surface reaction HCOOH_ads → COOH_ads + H_ads on Ru(10-15) with 8.9 × 10¹⁴ cm⁻² of preadsorbed CO, A = 1.35 nm² by r2SCAN+rVV10//rev-vdW-DF2 (remark: the same calculation in rev-vdW-DF2 missed its lab check on clean surfaces' barriers; the barrier may be too high, as the path starts above the reactants' lowest state; the layer rearranges into a higher form than its reference, and a lower one may exist; the search may have missed a lower arrangement of the layer; the clean surface's value is doubtful) -> coverage-induced shift of the transition-state energy from its clean-surface value, both relative to the gas phase 0.61 eV
rhombohedral molybdenum disulphide, K atom occupying a Mo lattice site (K<sub>Mo</sub>) by DD-RSH-CAM -> nearest-neighbor K-S distance (charge state -3) 2.68 Å, off-center displacement of K (charge state -3) 0.03 Å
NiSi(010) (clean surface, Pnma indexing, b = shortest axis), surface Si atom (bonded to 4 Ni and Si, and to N of the adsorbate; level with the adsorbate-free surface's top heavy atom) beside intact adsorbed MeNH2, coverage 0.89 × 10¹⁴ cm⁻² by r2SCAN+rVV10 (remark: the thin slab distorts; the surface is metastable, as it has a lower form) -> d<sub>min</sub>(Si–Ni) 2.24 Å, maximum Si–Ni bond length 2.40 Å, d_Si-Si 2.45 Å, surface–adsorbate Si–N bond length 1.93 Å
HfZrO<sub>4</sub> (HZO) in Pc, La–vacancy defect pair (La<sub>Hf</sub>–v<sub>O</sub>), polar orthorhombic phase, Hf and Zr in alternate (001) planes, charge 0, spin 1/2, on the O site with 2 Hf and 1 Zr at a mean 2.11 Å, about C1 symmetry, nucleus: O with 2 Hf at 2.03 to 2.24 Å and 1 Zr at 2.15 Å, 4.02 Å from the atom with the most spin by PBEsol on HSE06 geometries -> Fermi contact hyperfine coupling a<sub>iso</sub> of ¹⁷O -5.90 MHz, A<sub>dip</sub>(¹⁷O) (A∥ = A<sub>iso</sub> + 2A_dip) -1.65 MHz, eQV_zz/h at the ¹⁷O nucleus 1.45 MHz, local spin population from Voronoi analysis 0.033 electrons
Nb<sub>2</sub>N (diniobium nitride) in P-31m, Zr impurity, rich limits from the elemental reference phases or the onset of spontaneous vacancy formation, neglecting secondary compound phases by RPBE on r2SCAN geometries (remark: the same calculation in r2SCAN missed its lab check) -> activation energy for Nb-vacancy-mediated diffusion at equilibrium under Nb-rich conditions, referenced to the most stable site 5.63 eV, equilibrium activation energy Q for diffusion via Nb vacancies in the N-rich limit, measured from its lowest-energy site 4.41 eV
amorphous SiO<sub>2</sub> with 4.1 × 10¹⁴ F atoms/cm², etch step (*O)SiF3 + H2O(g) → *OH + SiF3(OH)(g) (H2O breaking the last Si-O back bond; once the site has reacted with 2 HF), reacting Si initially has nearest neighbors F at 1.56, 1.57 and 1.57 Å and O at 1.60 Å and loses its bond to the one at 1.60 Å, 1.45 nm² cell by RPBE//r2SCAN+rVV10 (remark: r2SCAN+rVV10 missed its lab check on barriers; one patch of a glass that a learned potential made; one site of one small amorphous model; the surface is metastable, as it has a lower form) -> E<sub>a</sub> (from the adsorbed state) 1.58 eV, TS energy relative to isolated reactants 1.20 eV, E(TS) − E(adsorbed products) 1.14 eV
interstitial O in amorphous InGaZnO4 of low density (5.53 g/cm³), at a site where it rests at charge 0 as a peroxide ion, with O bonded to Zn at 1.98 Å, In at 2.17 Å, and O bonded to Ga at 1.99 Å, Zn at 2.05 Å, In at 2.57 Å, Fermi level at the conduction band minimum, against ½O2 by HSE06 (relaxed in HSE06) (remark: a learned potential made the glass; not checked against measurements, and a related check on crystals missed; one site in one model) -> defect formation energy E^f[X^q] for q = -2 -0.92 eV
Ir(CH<sub>2</sub>CHCH<sub>2</sub>)<sub>3</sub> on Ir(111) with 5.0 preadsorbed CH<sub>3</sub>C per nm², A = 1.61 nm² by r2SCAN+rVV10//rev-vdW-DF2 (remark: the same calculation in rev-vdW-DF2 missed its lab check on clean surfaces; it binds differently on the clean surface) -> weakening of adsorption relative to the clean surface (positive if weaker) 0.72 eV